Simulation summary

Si(001)-(2×1):Cl surface, apart from the reacting sites, reaction SiH3CH3(g) → SiH2CH3* + H* (dissociative adsorption) at the two atoms of one dimer (bare Si and bare Si), 2.36 nm² surface cell; transition-state theory on HSE06-D3(BJ)//r2SCAN+rVV10 with a ωB97M-V cluster correction (remark: r2SCAN+rVV10 missed its lab check on barriers); base-10 logarithm of the per-site rate (s⁻¹, per free site) of barrier crossing from the gas at 1 Torr and 400 °C 4.4; base-10 logarithm of the per-site rate (s⁻¹, per free site) of barrier crossing from the gas at 1 Torr and 600 °C 3.8; base-10 logarithm of the per-site rate (s⁻¹, per free site) of barrier crossing from the gas at 1 Torr and 800 °C 3.5; base-10 logarithm of the per-site rate (s⁻¹, per free site) of barrier crossing from the gas at 1 Torr and 1000 °C 3.3; log10[k(400 °C)/s⁻¹], starting from the adsorbed state 9.5; log10[k(600 °C)/s⁻¹], starting from the adsorbed state 10.2
Si0.5Ge0.5(100)(2×1) with two H per dimer (one on each atom), etch step (*Ge)2(*GeH)Si(OH) + H2O(g) → (*Ge)2Si(OH)2 + *GeH2 (H2O breaking the Si-Ge dimer bond), attack on the 2.46 Å bond of the Si with pre-reaction bonds to O (1.66 Å) and Ge (2.39, 2.39, 2.46 Å), in a cell of 1.22 nm²; transition-state theory on rev-vdW-DF2//r2SCAN+rVV10 (remark: r2SCAN+rVV10 missed its lab check on barriers; one random arrangement of the alloy); log10 reaction rate (s⁻¹ per free site, from gas, 1 Torr, 25 °C) -10.3; log10 reaction rate (s⁻¹ per free site, from gas, 1 Torr, 250 °C) -4.9; log10 reaction rate (s⁻¹ per free site, from gas, 1 Torr, 600 °C) -2.0; log base 10 of the per-second reaction rate constant of the adsorbed species at 25 °C -6.6; log base 10 of the per-second reaction rate constant of the adsorbed species at 250 °C 1.3; log base 10 of the per-second reaction rate constant of the adsorbed species at 600 °C 5.6
otherwise clean GaP(001)-2×4 with mixed dimers, reaction PH3(g) + CH3* → PH2* + CH4(g) (exchange with a surface group; the molecule's H atom bonds to the surface group's C atom, and the rest of the molecule stays on the surface) at a surface Ga atom, a neighbouring P bears H, 2.36 nm² cell; transition-state theory on rev-vdW-DF2//r2SCAN+rVV10 (remark: not checked against measurements); base-10 logarithm of the per-site rate (s⁻¹, per free site) of barrier crossing from the gas at 1 Torr and 400 °C -7.4; base-10 logarithm of the per-site rate (s⁻¹, per free site) of barrier crossing from the gas at 1 Torr and 550 °C -5.7; base-10 logarithm of the per-site rate (s⁻¹, per free site) of barrier crossing from the gas at 1 Torr and 700 °C -4.4; log10[k(400 °C)/s⁻¹], starting from the adsorbed state -1.2; log10[k(550 °C)/s⁻¹], starting from the adsorbed state 1.1; log10[k(700 °C)/s⁻¹], starting from the adsorbed state 2.7
otherwise hydrogen-covered germanium (110) surface, reaction SiH3CH3(g) → SiH2CH3* + H* (dissociative adsorption) at two bonded surface atoms (bare Ge and bare Ge), 1.36 nm² surface cell; transition-state theory on HSE06-D3(BJ)//r2SCAN+rVV10 with a CCSD(T) cluster correction (remark: r2SCAN+rVV10 missed its lab check on barriers); base-10 logarithm of the per-site rate (s⁻¹, per free site) of barrier crossing from the gas at 1 Torr and 300 °C -2.4; base-10 logarithm of the per-site rate (s⁻¹, per free site) of barrier crossing from the gas at 1 Torr and 400 °C -1.7; base-10 logarithm of the per-site rate (s⁻¹, per free site) of barrier crossing from the gas at 1 Torr and 500 °C -1.2; log10[k(300 °C)/s⁻¹], starting from the adsorbed state 4.7; log10[k(400 °C)/s⁻¹], starting from the adsorbed state 5.8; log10[k(500 °C)/s⁻¹], starting from the adsorbed state 6.6
geminal-silanol-terminated α-quartz SiO2(0001) (9.7 OH nm⁻²), etch step (*O)2SiF2 + CF4(g) → (*O)SiF3 + *OCF3 (CF4 breaking the Si-O back bond), 1.44 nm² surface cell; transition-state theory on HSE06-D3(BJ)//r2SCAN+rVV10 (remark: r2SCAN+rVV10 missed its lab check on barriers; a lower path may exist); log10 reaction rate (s⁻¹ per free site, from gas, 1 Torr, 25 °C) -76.6; log10 reaction rate (s⁻¹ per free site, from gas, 1 Torr, 250 °C) -43.3; log10 reaction rate (s⁻¹ per free site, from gas, 1 Torr, 600 °C) -25.4; log base 10 of the per-second reaction rate constant of the adsorbed species at 25 °C -67.9
otherwise H-covered 4H-SiC(11-20), reaction SiH2Cl2(g) → SiHCl2* + H* (dissociative adsorption; SiHCl2 goes to the C atom and H to the Si atom) at two bonded surface atoms (bare Si and bare C), 1.07 nm² surface cell; transition-state theory on ωB97M-V//r2SCAN+rVV10 (remark: r2SCAN+rVV10 missed its lab check on barriers); base-10 logarithm of the per-site rate (s⁻¹, per free site) of barrier crossing from the gas at 1 Torr and 1100 °C 2.4; base-10 logarithm of the per-site rate (s⁻¹, per free site) of barrier crossing from the gas at 1 Torr and 1350 °C 2.3; base-10 logarithm of the per-site rate (s⁻¹, per free site) of barrier crossing from the gas at 1 Torr and 1600 °C 2.2; log10[k(1100 °C)/s⁻¹], starting from the adsorbed state 11.4; log10[k(1350 °C)/s⁻¹], starting from the adsorbed state 11.5; log10[k(1600 °C)/s⁻¹], starting from the adsorbed state 11.6
β-Si3N4(0001) facet functionalized with F at 6.0/nm² and NH at 6.0/nm², ligand transfer F* + SiCl4 → Cl* + SiFCl3, which hands Cl to a top Si atom (originally bonded to 3 N and 1 F), 1.50 nm² surface cell; transition-state theory on HSE06-D3(BJ)//r2SCAN+rVV10 (remark: r2SCAN+rVV10 missed its lab check on barriers); log10 of the rate per empty site in s⁻¹ for gas-phase reactant at 1 Torr crossing the barrier at 150 °C -22.8; log10 of the rate per empty site in s⁻¹ for gas-phase reactant at 1 Torr crossing the barrier at 250 °C -18.2; log10 of the rate per empty site in s⁻¹ for gas-phase reactant at 1 Torr crossing the barrier at 350 °C -15.1; log10 of the kinetic constant in s⁻¹ for the adsorbed molecule passing over the barrier at 150 °C -16.7; log10 of the kinetic constant in s⁻¹ for the adsorbed molecule passing over the barrier at 250 °C -11.3; log10 of the kinetic constant in s⁻¹ for the adsorbed molecule passing over the barrier at 350 °C -7.6
H-terminated Si0.25Ge0.75(001)-(2×1) apart from the reaction site, pseudomorphically strained to Si (−3.0%), reaction Si2H6(g) → SiH3* + SiH3* (dissociative adsorption) at the two atoms of one dimer (bare Si and bare Si), 2.36 nm² surface cell; transition-state theory on r2SCAN+rVV10 (remark: this method missed its lab check on barriers; one random arrangement of the alloy); base-10 logarithm of the per-site rate (s⁻¹, per free site) of barrier crossing from the gas at 1 Torr and 300 °C 1.2; base-10 logarithm of the per-site rate (s⁻¹, per free site) of barrier crossing from the gas at 1 Torr and 400 °C 1.2; base-10 logarithm of the per-site rate (s⁻¹, per free site) of barrier crossing from the gas at 1 Torr and 500 °C 1.3; log10[k(300 °C)/s⁻¹], starting from the adsorbed state 8.1; log10[k(400 °C)/s⁻¹], starting from the adsorbed state 8.7; log10[k(500 °C)/s⁻¹], starting from the adsorbed state 9.1
amorphous InGaZnO4 with 6.9×10¹⁴ OH/cm², reaction O-Ga(NMe2)2* + H2O → O-Ga(NMe2)(OH)* + HNMe2 (co-reactant's ligand exchange; following O-H* + Ga(NMe2)3 → O-Ga(NMe2)2* + HNMe2; the grafted Ga is bonded to one O and one OH of the surface), 1.16 nm² surface cell; transition-state theory on HSE06-D3(BJ)//r2SCAN+rVV10 (remark: r2SCAN+rVV10 missed its lab check on barriers; a higher saddle may lie on the way; a lower path may exist; one patch of a glass that a learned potential made); base-10 logarithm of the per-site rate (s⁻¹, per free site) of barrier crossing from the gas at 1 Torr and 100 °C 0.8; base-10 logarithm of the per-site rate (s⁻¹, per free site) of barrier crossing from the gas at 1 Torr and 200 °C 1.2; base-10 logarithm of the per-site rate (s⁻¹, per free site) of barrier crossing from the gas at 1 Torr and 300 °C 1.4; base-10 logarithm of the per-site rate (s⁻¹, per free site) of barrier crossing from the gas at 1 Torr and 400 °C 1.6; log10[k(100 °C)/s⁻¹], starting from the adsorbed state 3.7; log10[k(200 °C)/s⁻¹], starting from the adsorbed state 5.6
bare anatase TiO2(101), etch step CHF3(g) → CHF2 (on 1 O and 1 Ti) + F (on 1 Ti) (CHF3 breaking its C-F bond), 1.16 nm² cell; transition-state theory on r2SCAN+rVV10 (remark: not checked against measurements); log10 of the rate per empty site in s⁻¹ for gas-phase reactant at 1 Torr crossing the barrier at 25 °C -16.9; log10 of the rate per empty site in s⁻¹ for gas-phase reactant at 1 Torr crossing the barrier at 250 °C -9.0; log10 of the rate per empty site in s⁻¹ for gas-phase reactant at 1 Torr crossing the barrier at 600 °C -4.5; log10 of the kinetic constant in s⁻¹ for the adsorbed molecule passing over the barrier at 25 °C -14.2; log10 of the kinetic constant in s⁻¹ for the adsorbed molecule passing over the barrier at 250 °C -2.9; log10 of the kinetic constant in s⁻¹ for the adsorbed molecule passing over the barrier at 600 °C 3.1
amorphous AlF3, ligand transfer F* + HCl → Cl* + HF, which hands Cl to a top Al atom (originally bonded to 5 F), 1.39 nm² surface cell; transition-state theory on ωB97M-V//r2SCAN+rVV10 (remark: r2SCAN+rVV10 missed its lab check on barriers; a higher saddle may lie on the way; one site of one small amorphous model; the barrier may be largely the molecule's release from another site; the products lie above the transition state); log10 of the rate per empty site in s⁻¹ for gas-phase reactant at 1 Torr crossing the barrier at 150 °C -0.7; log10 of the rate per empty site in s⁻¹ for gas-phase reactant at 1 Torr crossing the barrier at 250 °C -0.1; log10 of the rate per empty site in s⁻¹ for gas-phase reactant at 1 Torr crossing the barrier at 350 °C 0.3; log10 of the kinetic constant in s⁻¹ for the adsorbed molecule passing over the barrier at 150 °C 1.2; log10 of the kinetic constant in s⁻¹ for the adsorbed molecule passing over the barrier at 250 °C 3.5; log10 of the kinetic constant in s⁻¹ for the adsorbed molecule passing over the barrier at 350 °C 5.0
clean monoclinic HfO2(-111) surface, etch step *Hf + *OH + HCl(g) → *Hf-Cl + H2O(g) (HCl turning OH into H2O; once the site has reacted with 1 HCl), 1.31 nm² surface cell; transition-state theory on RPBE//r2SCAN+rVV10 (remark: not checked against measurements; a barrierless path may exist; the products lie above the transition state); log10 of the rate per empty site in s⁻¹ for gas-phase reactant at 1 Torr crossing the barrier at 600 °C 1.5